First-principles data

Crystal & Symmetry & System & Theory & Remark & Result \\
\hline
H⁻ formation from gaseous SiH2(OSiH3) by electron-induced ion-pair dissociation, leaving SiH(OSiH3)⁺ & - & - & CCSD(T)//ωB97X-D3(BJ) & not checked against measurements & thermochemical threshold energy at 0 K 10.11 eV \\
bixbyite indium(III) oxide & - & Cr_{In}, charge +1, spin 1, on the In site with 6 O at a mean 2.19 Å, about C2 symmetry, nucleus: In with 6 O at 2.12 to 2.32 Å, 3.37 Å from the atom with the most spin, mean of 2 alike & DD-PBE0 on HSE06 geometries & the isotropic part lacks core polarization & isotropic ¹¹⁵In hyperfine coupling a 31.2 MHz; axial ¹¹⁵In hyperfine coupling b (A∥ = a + 2b) 1.11 MHz \\
amorphous InGaZnO4 of low density (5.53 g/cm³) & - & O atom (bonded to 4 In; 3.35 Å from the defect) at an O vacancy holding one H (charge -1; as H on metal; the missing O was bonded to 2 In and 1 Zn; nearest metals Zn at 1.7 Å, In at 1.7 Å, In at 2.3 Å, Zn at 3.2 Å and In at 3.3 Å) & r²SCAN & not checked against measurements; a learned potential made the glass; metals trap two of the electrons, and in HSE06 such forms are almost never as stable as charge +1; without the cell's charged background, about 0.2 eV higher per unit of positive charge; with the core hole its sign may differ & initial-state O 1s binding-energy shift (relative to its element's mean in the defect-free film) -0.56 eV; initial-state O 1s binding-energy shift (relative to the same atom without the defect) -0.20 eV \\
amorphous In-Ga-Zn-O (In:Ga:Zn = 2:1:3) & - & In atom (neighbours O at 2.13, 2.14, 2.18 and 2.20 Å; nearest metal Zn at 3.16 Å; 2.08 Å from the defect) with the most spin in its sphere at an O vacancy (charge +1; the missing O was bonded to 2 In and 2 Zn; nearest metals Zn at 2.0 Å, In at 2.1 Å, In at 2.4 Å, Zn at 2.8 Å and In at 3.4 Å) & r²SCAN & a learned potential made the glass; it may ionize in a larger cell; this form is never the stable one in HSE06 & net s spin on the atom (in its PAW sphere) 0.121 electrons; net p spin on the atom (in its PAW sphere) 0.055 electrons; net d spin on the atom (in its PAW sphere) 0.005 electrons \\
La2Ni5B4 & C2/m & r2SCAN structure, axes b < c < a & HSE06 + Boltzmann transport with a constant mean free path & the same calculation in r2SCAN missed its lab check; so anisotropic that a polycrystal's value can lie far from the mean & ordinary weak-field Hall coefficient at 295 K (negative if electron-like) (averaged over directions) -1.86 ×10⁻¹⁰ m³/C \\
gas-phase abstraction Ru(EtCp)(dmpd) + OH → Ru(cyclo[C(CH2CH2)CHCHCHCH])(dmpd) + H2O & - & dmpd: 2,4-dimethylpentadienyl & transition-state theory with Eckart tunneling on ωB97M-V//ωB97X-D3(BJ) & not checked against measurements; overstated, as the saddle lies below the reactants; the pair may be trapped as a complex & log10 of the rate constant in cm³ molecule⁻¹ s⁻¹ (100 °C, high-pressure limit) -11.8; log10 of the rate constant in cm³ molecule⁻¹ s⁻¹ (200 °C, high-pressure limit) -12.2; log10 of the rate constant in cm³ molecule⁻¹ s⁻¹ (300 °C, high-pressure limit) -12.4; log10 of the rate constant in cm³ molecule⁻¹ s⁻¹ (400 °C, high-pressure limit) -12.5 \\
silicon carbide & P6_3mc & Te_Si at the (0001) double Shockley stacking fault (2SSF) of type (6,2), polytype 4H, Zhdanov numbers along the outward normal of the Si face, net charge 0 & r²SCAN (VASP) & the charge may not stay on the guest & Bader charge of Te (on the site nearest the fault plane) 1.5 e; shortest Te-C distance (on the site nearest the fault plane) 2.052 Å; displacement of Te off its site (on the site nearest the fault plane) 0.01 Å; Bader charge of Te (far from the fault) 1.1 e; shortest Te-C distance (far from the fault) 2.095 Å; displacement of Te off its site (far from the fault) 0.36 Å \\
substitutional Mg on the Ru site at the Σ3 (112)[1-10] symmetric tilt grain boundary of CsCl-type RuAl & - & one solute per 0.87 nm² of boundary area & r²SCAN & not checked against measurements; the host has moments that may be an artifact & Rice-Wang change in the work of separation per solute atom (negative if embrittling) (solute at its most stable site on either fracture surface) -1.87 eV; change in the work of separation per area (solute at its most stable site on either fracture surface) -0.34 J/m²; free-surface segregation energy from a substitutional site in bulk RuAl (negative if bound) (solute at its most stable site on either fracture surface) -2.29 eV \\
YAl3N4 & Cm & Co_{Y}, ordered phase of the alloy, optimal growth conditions for incorporation, chemical potentials of 0 eV (Co) and -2.89 eV (Y) relative to their elemental references & r²SCAN with HSE06 band edges & the host itself is unstable; the chemical potentials are unsure; not checked against measurements & formation energy with Fermi level at valence band top (charge +2) -1.72 eV; formation energy with Fermi level at valence band top (charge +1) -1.16 eV; formation energy with Fermi level at valence band top (charge 0) -0.11 eV; formation energy with Fermi level at valence band top (charge -1) 2.22 eV; formation energy with Fermi level at valence band top (charge -2) 6.65 eV; formation energy with Fermi level in mid gap -0.11 eV \\
tungsten disilicide & I4/mmm & off-center P on the W site & RPBE & not checked against measurements & formation energy relative to that of P's most stable site (extreme W-rich limit, where a native defect costs no energy) 7.79 eV; formation energy relative to that of P's most stable site (extreme Si-rich limit, where a native defect costs no energy) 0.51 eV; formation energy relative to that of P's most stable site (chemical potentials midway between their two extremes) 4.15 eV \\
CHCHC(ads) → CHC(ads) + CH(ads) on mixed-terminated (N/Ti) TiN(100) & - & - & harmonic transition-state theory on rev-vdW-DF2 & this method missed its lab check on barriers & log10 of the forward rate constant in s⁻¹ (200 °C) -5.8; log10 of the forward rate constant in s⁻¹ (300 °C) -2.5; log10 of the forward rate constant in s⁻¹ (400 °C) -0.2; log10 of the backward rate constant in s⁻¹ (300 °C, per site at unit coverages) 6.5 \\
nickel disilicide & Fm-3m & Co_{Ni} & r²SCAN + defect scattering theory & not checked against measurements; the real crystal may never be dilute in its defects & residual resistivity in the dilute limit 1.23 μΩ cm per at.% \\
monoclinic zirconium dioxide & P2_1/c & H_{i}-O_{i} associate, charge -1, C1 symmetry, local vibrational mode: the 3rd highest of 3, a bend or wag of H across its bond to O & RPBE at r²SCAN's lattice & may lie within the host's longitudinal optical band & harmonic wavenumber 818 cm-1 \\
iridium monosilicide & Pnma & random distribution of Ir on the Si sublattice, 6.0 defects per 100 lattice sites, i.e. 12% of the Si sublattice & LDA on PBEsol geometries & a cell changed shape, which a film might not allow & density of states at the Fermi level 0.44 states/(eV atom) \\
a single Mo adatom on one layer of pseudomorphic Rh on Ir(111) & - & - & r²SCAN+rVV10 & not checked against measurements; the program warned about an electronic state; the added element's arrangement is assumed & hopping diffusion barrier in the easiest direction 0.510 eV \\
cobalt & Fm-3m & unsupported (110) film with a thickness of 0.73 nm, made, conduction along [001] at 300 K, 6 atomic planes thick & RPBE on rescaled PBEsol geometries & not checked against measurements & ballistic conductance per width (Fermi level shifted by -0.2 eV) 11.2 G₀/nm; ballistic conductance per width (Fermi level shifted by -0.1 eV) 11.7 G₀/nm; ballistic conductance per width (Fermi level shifted by +0.1 eV) 12.5 G₀/nm; ballistic conductance per width (Fermi level shifted by +0.2 eV) 13.8 G₀/nm \\
Y3Rh3Ga8 & Immm & r2SCAN-relaxed structure, a < b < c & GGA-PBEsol & - & mean Fermi velocity 3.71 ×10⁵ m/s \\
β-Si3N4(0001) with 6.0 Cl and 6.0 NH per nm² & - & reaction Cl* + aniline → NHPh* + HCl, 1.50 nm² cell & HSE06-D3(BJ)//r²SCAN+rVV10 & r2SCAN+rVV10 missed its lab check on barriers & activation barrier (from the adsorbed state) 1.78 eV; transition-state energy (relative to the separated reactants) 1.31 eV \\
gaseous GeHEt⁻ & - & doublet, anion of: ethylhydridogermanium & ωB97X-D3(BJ) & - & Ge-H distance (center to ligand) 1.623 Å; Ge-C distance (center to ligand) 2.052 Å; C-Ge-H angle 93 degrees \\
perovskite SrTiO3 & - & (111) film clamped to the lattice of LaNiO3, space group C2/m, pseudocubic axes a ≤ b ≤ c, single domain at 0 K and fixed strain & LDA & the same calculation in r2SCAN+rVV10 missed its lab check; omits the quantum motion that keeps real SrTiO3 non-polar & permittivity between fields of ±1 MV/cm (normal to the film) 165; polarization induced by 1 MV/cm (normal to the film) 14.55 μC/cm²; energy density stored at 1 MV/cm (normal to the film) 6.51 J/cm³ \\
CO2 adsorbed on Si-terminated hexagonal MoSi2(10-11) & - & - & detailed balance with unit sticking on rev-vdW-DF2 & this method missed its lab check on binding energies & log10 of the desorption rate constant in s⁻¹ (200 °C) 10.5; log10 of the desorption rate constant in s⁻¹ (300 °C) 11.6; log10 of the desorption rate constant in s⁻¹ (400 °C) 12.3 \\
the gas-phase reaction Rh(C5Me5)(CO)2 + H2 → RhH(CO)2 + C5Me5H & - & - & CCSD(T)//PBE0-D3(BJ) & not checked against measurements & reaction enthalpy at 298 K 197.2 kJ/mol \\
an isolated pair of neutral F and Sr atoms & - & lowest electronic state found, classical scattering by the repulsive part of the potential, by centre-of-mass energy & scalar-relativistic LDA & not checked against measurements & momentum-transfer cross section (at 100 eV) 2.73 Å²; momentum-transfer cross section (at 300 eV) 1.66 Å²; momentum-transfer cross section (at 1000 eV) 0.821 Å²; momentum-transfer cross section (at 3000 eV) 0.368 Å² \\
Σ13 (31-40)[0001] symmetric tilt grain boundary in hcp Os & - & - & r²SCAN & - & shortest Os-Os distance 2.45 Å \\
dissociation of Al(acac)* into Al* and acac* on Mo(321) & - & acac: acetylacetonate & optB88-vdW//rev-vdW-DF2 & the same calculation in rev-vdW-DF2 missed its lab check; the saddle has no imaginary mode on a rigid slab; DFT didn't follow the whole path & activation barrier from the adsorbed reactant 0.97 eV \\
gas-phase reaction Al(N(CH3)2)2(CH3O) → AlH(N(CH3)2)(CH3O) + CH3NCH2 & - & - & transition-state theory on ωB97M(2)//PBE0-D3(BJ) with Lindemann falloff & the same calculation in ωB97M-V missed its lab check on main-group rates & log10 of the rate constant in s⁻¹ (300 °C, in 100 Pa of N2) -3.7 \\
clean (001) surface of C54-TiSi2 & - & reaction HfCpCl3 → HfCl3* + C5H5* (HfCpCl3 = trichloro(cyclopentadienyl)hafnium), 1.57 nm² periodic slab model & RPBE//r²SCAN+rVV10 & not checked against measurements; other bonds change too; the slab has a lower form & reaction energy (from the separated reactants to the adsorbed products) -0.90 eV \\
monoclinic hafnia & P2_1/c & O_{i}, charge -1, spin 1/2, about C1 symmetry, nucleus: Hf with 8 O at 2.05 to 2.32 Å, 2.18 Å from the atom with the most spin & HSE & this charge is never the stable one; the isotropic part lacks core polarization & principal ¹⁷⁷Hf hyperfine value (smallest in size) -20.1 MHz; principal ¹⁷⁷Hf hyperfine value (middle in size) -20.9 MHz; principal ¹⁷⁷Hf hyperfine value (largest in size) -22.5 MHz \\
diamond cubic silicon & - & Au_{Si}-H_{i} associate, q = +1, S = 1/2, approximately C1 symmetry & r²SCAN on HSE06 geometries & - & net spin on all the Au atoms 0.14 electrons; net spin on all the H atoms 0.02 electrons; net spin on all the Si atoms 0.84 electrons \\
interstitial H in amorphous In-Ga-Zn oxide (In:Ga:Zn = 3:2:1) & - & 174-atom sample no. 2 & HSE06 (relaxed in HSE06) & a learned potential made the glass; not checked against measurements; the RPA puts such levels lower in energy & transition level below conduction band (+1/-1, between each charge's most stable site, counting only the hydride at -1) -0.86 eV; transition level below conduction band (+1/-1, between each charge's most stable site) -0.31 eV \\
gaseous AlMe2Cl(NH2Me) & - & - & PBE0-D3(BJ) & - & dipole moment 5.67 D; HOMO energy -7.11 eV; theoretical HOMO-LUMO gap 6.35 eV; zero-point energy 369.8 kJ/mol; standard entropy at 298 K 427 J/(mol K); harmonic wavenumber of the strongest infrared band 734 cm-1 \\
rutile TiO2 with 1 Ge for Ti in 8 formula units & - & (001) film at -2% biaxial strain, space group C2/m & LDA & not checked against measurements & strain energy relative to the stress-free cell 30.0 meV per formula unit; mean in-plane stress (positive if tensile) -8.4 GPa \\